formula, case, method, remark, net unpaired spin on all hafnium atoms combined [electrons], net unpaired spin on all oxygen atoms combined [electrons], net unpaired spin on all sulfur atoms combined [electrons], net unpaired spin on all silicon atoms combined [electrons]
monoclinic HfO2, "S_O-Si_Hf, charge -1, spin 1/2, on the O site with 4 Hf at a mean 2.20 Å, about C1 symmetry", PBEsol on HSE06 geometries, this charge is never the stable one, 0.24, 0.30, 0.13, 0.33